Crystal  Case  Functional  Remark  Result
monoclinic HfO2(010) between Mo(110) electrodes  model's 3 Hf atoms bonded to five O and one Mo in the monoclinic HfO2(010) in a stack  PBEsol on r2SCAN geometries  atoms' shifts narrowly missed their lab check; one small model of the interface; the shift's zero is unsure by a few tenths of an eV; the frozen core made Hf's shifts 21% too large in test molecules  mean Hf 4f core-electron binding energy (CEBE) shift in the initial-state picture, relative to the mean CEBE 3–5.5 Å from the metal in monoclinic HfO$_2$(010) -0.50 eV; lowest Hf 4f binding-energy shift in the initial-state approximation, with respect to the average for atoms 3–5.5 Å from the metal in monoclinic HfO$_2$(010) -0.57 eV; highest Hf 4f binding energy shift excluding final-state effects, measured from the average line 3 to 5.5 Å away from the metal in monoclinic HfO$_2$(010) -0.44 eV
amorphous HfO$_2$ sandwiched between Ti$_3$AlC(001) electrodes  model's 8 Hf atoms bonded to eight O in the amorphous HfO2 in a stack  PBEsol on r2SCAN geometries  atoms' shifts narrowly missed their lab check; one small model of the interface; the stack's own moments are left out; the shift's zero is unsure by a few tenths of an eV; the frozen core made Hf's shifts 21% too large in test molecules  average initial-state Hf 4f chemical shift referenced to the mean peak position in amorphous HfO$_2$ between 3 and 5.5 Å from the metal 0.15 eV; Hf 4f ΔBE (initial state, min) vs. the a-HfO$_2$ average at 3–5.5 Å from the metal -0.17 eV; maximum initial-state ΔE$_B$(Hf 4f) relative to the mean E$_B$ at 3–5.5 Å from the metal in amorphous HfO$_2$ 0.62 eV
o-HfO$_2$(100)/a-SiO$_2$ heterostructure  model's 2 Hf atoms bonded to eight O in the orthorhombic HfO2 in a stack  PBEsol on HSE06 geometries  atoms' shifts narrowly missed their lab check; one small model of the interface; the frozen core made Hf's shifts 21% too large in test molecules  mean initial-state Hf 4f binding-energy shift (relative to the mean line inside the orthorhombic HfO2) 0.31 eV; lowest initial-state Hf 4f binding-energy shift (relative to the mean line inside the orthorhombic HfO2) 0.31 eV; highest initial-state Hf 4f binding-energy shift (relative to the mean line inside the orthorhombic HfO2) 0.31 eV
Ru(0001)/a-HfO$_2$/Ru(0001)  model's 2 Hf atoms bonded to six O and one Ru in the amorphous HfO2 in a stack  PBEsol on r2SCAN geometries  atoms' shifts narrowly missed their lab check; one small model of the interface; the stack has a lower, rebuilt form; the shift's zero is unsure by a few tenths of an eV; the frozen core made Hf's shifts 21% too large in test molecules  average initial-state Hf 4f chemical shift referenced to the mean peak position in amorphous HfO$_2$ between 3 and 5.5 Å from the metal -0.01 eV; Hf 4f ΔBE (initial state, min) vs. the a-HfO$_2$ average at 3–5.5 Å from the metal -0.07 eV; maximum initial-state ΔE$_B$(Hf 4f) relative to the mean E$_B$ at 3–5.5 Å from the metal in amorphous HfO$_2$ 0.05 eV
monoclinic HfO2(010) between TiN(001) electrodes  model's 33 Hf atoms bonded to seven O in the monoclinic HfO2(010) in a stack  PBEsol on r2SCAN geometries  atoms' shifts narrowly missed their lab check; one small model of the interface; the stack has a lower, rebuilt form; the shift's zero is unsure by a few tenths of an eV; the frozen core made Hf's shifts 21% too large in test molecules  mean Hf 4f core-electron binding energy (CEBE) shift in the initial-state picture, relative to the mean CEBE 3–5.5 Å from the metal in monoclinic HfO$_2$(010) 0.22 eV; lowest Hf 4f binding-energy shift in the initial-state approximation, with respect to the average for atoms 3–5.5 Å from the metal in monoclinic HfO$_2$(010) -0.20 eV; highest Hf 4f binding energy shift excluding final-state effects, measured from the average line 3 to 5.5 Å away from the metal in monoclinic HfO$_2$(010) 0.56 eV
amorphous HfO2 between Pt(111) electrodes  model's 3 Hf atoms bonded to five O and two Pt in the amorphous HfO2 in a stack  PBEsol on r2SCAN geometries  atoms' shifts narrowly missed their lab check; one small model of the interface; the stack has a lower, rebuilt form; the shift's zero is unsure by a few tenths of an eV; the frozen core made Hf's shifts 21% too large in test molecules  average initial-state Hf 4f chemical shift referenced to the mean peak position in amorphous HfO$_2$ between 3 and 5.5 Å from the metal -0.12 eV; Hf 4f ΔBE (initial state, min) vs. the a-HfO$_2$ average at 3–5.5 Å from the metal -0.21 eV; maximum initial-state ΔE$_B$(Hf 4f) relative to the mean E$_B$ at 3–5.5 Å from the metal in amorphous HfO$_2$ -0.05 eV
monoclinic HfO2(001) between TaC(001) electrodes  model's 15 Hf atoms bonded to six O in the monoclinic HfO2(001) in a stack  PBEsol on r2SCAN geometries  atoms' shifts narrowly missed their lab check; one small model of the interface; the shift's zero is unsure by a few tenths of an eV; the frozen core made Hf's shifts 21% too large in test molecules  mean Hf 4f core-electron binding energy (CEBE) shift in the initial-state picture, relative to the mean CEBE 3–5.5 Å from the metal in monoclinic HfO$_2$(001) 0.06 eV; lowest Hf 4f binding-energy shift in the initial-state approximation, with respect to the average for atoms 3–5.5 Å from the metal in monoclinic HfO$_2$(001) -0.65 eV; highest Hf 4f binding energy shift excluding final-state effects, measured from the average line 3 to 5.5 Å away from the metal in monoclinic HfO$_2$(001) 0.61 eV
HfO$_2$/SiO$_2$/Si(110)  model's 6 Hf atoms bonded to five O in the amorphous HfO2 in a stack  PBEsol on HSE06 geometries  atoms' shifts narrowly missed their lab check; one small model of the interface; the frozen core made Hf's shifts 21% too large in test molecules  mean Hf 4f chemical shift (initial state) from the average binding energy in the bulk-like region of the amorphous HfO$_2$ -0.04 eV; min. initial-state Hf 4f CLS (vs. a-HfO$_2$ interior average) -0.42 eV; max. initial-state Hf 4f BE shift (vs. mean BE inside the a-HfO$_2$) 0.62 eV